Computed values

We ran HISS on Ag substituting for Zr in monoclinic zirconium(IV) oxide [P2_1/c] (total magnetization (μB): 1 for q = +2, 0 for q = +1, metastable minimum for q = +1) (remark: the same atoms are lower as another defect; the host also self-traps holes; such barriers missed their lab check, and real ones can be far lower) and found that its classical barrier to hole trapping by the defect in charge state +1, from configuration-coordinate curves is 0.04 eV and its Marcus barrier for valence-band hole capture by the +1 charge state is 0.04 eV.

When an interstitial O atom complexed with Si on the C site in 4H-carborundum [P6_3mc] (C site with quasi-cubic stacking, spin magnetic moments of 0 μB in the +2 charge state and 1 μB in the +1 charge state, with the +2 state in a metastable atomic configuration) is calculated with HISS (remark: one charge is never the lowest (negative U); such barriers missed their lab check, and real ones can be far lower), the classical barrier to hole trapping by the defect in charge state +1, from configuration-coordinate curves is 0.03 eV and the Marcus barrier for valence-band hole capture by the +1 charge state is 0.03 eV.

We ran HISS on Sr substituting for Ga in monoclinic gallium sesquioxide (gallium site having 6 oxygen neighbours, mean distance 2.00 Å, excess of spin-up over spin-down worth 1 μB at charge 0 and 0 μB at charge -1) (remark: the same atoms are lower as another defect; such barriers missed their lab check, and real ones can be far lower) and found that its classical barrier for electron capture at charge state 0 (configuration-coordinate diagram) is 0.97 eV and its electron capture barrier from Marcus theory (initial charge state 0) is 1.22 eV.

We ran HISS on Ir substituting for Ti in rutile titanium(IV) oxide [P4_2/mnm] (N↑ − N↓ equivalent to 2 μB at q = +3 and 3 μB at q = +2) (remark: the spin is unsure; the carrier changes its orbital on the way; depends on the cell's size; the host also self-traps holes; from an extrapolated curve; such barriers missed their lab check, and real ones can be far lower) and found that its classical barrier to hole trapping by the defect in charge state +2, from configuration-coordinate curves is 0.03 eV.

We ran DD-r2SCAN on an O-site vacancy complexed with W substituting for Hf in baddeleyite-type hafnium(IV) oxide (oxygen site having 3 hafnium neighbours, mean distance 2.08 Å, excess of spin-up over spin-down worth 3 μB at charge -1 and 2 μB at charge -2) (remark: the spin is unsure; the carrier changes its orbital on the way; from an extrapolated curve; such barriers missed their lab check, and real ones can be far lower) and found that its classical barrier for electron capture at charge state -1 (configuration-coordinate diagram) is 0.00 eV.

We ran r²SCAN on an interstitial H atom in c-boron nitride (N↑ − N↓ equivalent to 0 μB at q = +1 and 1 μB at q = 0) (remark: from an extrapolated curve; such barriers missed their lab check, and real ones can be far lower) and found that its classical barrier for electron capture at charge state +1 (configuration-coordinate diagram) is 0.24 eV.

We ran DD-r2SCAN on Y on Al's site next to a vacancy of O in alpha-Al2O3 [R-3c] (net spin 1 μB at charge +1 and 0 μB at charge 0) (remark: such barriers missed their lab check, and real ones can be far lower) and found that its classical barrier for electron capture at charge state +1 (configuration-coordinate diagram) is 1.99 eV and its electron capture barrier from Marcus theory (initial charge state +1) is 1.66 eV.